Calculated properties

- NbPtTe4 (niobium platinum telluride) (#10): rev-vdW-DF2 ΔHf -0.25 eV atom⁻¹
- Ag2Cu3CoSn2 (Pm), at 8 GPa: PBEsol theoretical bandgap energy 0.00 eV